Computed values

PET-OMat-S (machine-learned potential) run on Ir5ZnAl4 in P4/mmm finished: shear modulus (Hill average) = 118.0 GPa, Young's modulus (Hill average) = 300.6 GPa, elastic constant C11 = 376.9 GPa, elastic constant C12 = 148.1 GPa, elastic constant C13 = 147.4 GPa, elastic constant C33 = 359.2 GPa
r2SCAN+D3(BJ)-ATM run on MoNb11 in Cmmm, (010) surface plane, 13.8 Å thick film finished: density of states within about 0.2 eV of the Fermi level = 1.272 states/eV per atom
r2SCAN run on AuAlS2 in P2/c, (110) surface, 9.4 Å film finished: ionization energy = 6.0 eV
r2SCAN run on Ga2SbBi in P-4m2, neutral Sb-on-Bi antisite defect (Sb_Bi), 32-atom host supercell finished: mean outward shift of the defect site's first shell of neighbours = -0.059 Å, largest shift of a host atom = 0.060 Å
PBEsol run on CrPd5Au6 in Immm, (001) surface, 6.0 Å film (remark: not the ground state) finished: magnetic moment = 0.3 μB per atom
r2SCAN run on 2H-SnS2, Co substitutional on Sn (Co_Sn), 1/9 substitution finished: theoretical widest gap near the Fermi level = 1.456 eV, theoretical gap between filled and empty levels = 0.000 eV; vs experimental value: SnS2 (P-3m1): band gap = 2.1 eV (n-type)
PET-OMAD-S (machine-learned potential) run on SnCaN2 in R-3m finished: lowest optical phonon at the zone centre (negative if imaginary) = 151.5 cm⁻¹
PBEsol run on Al2PN in Cm, (010) surface plane, 15.6 Å thick film finished: ionization energy = 5.5 eV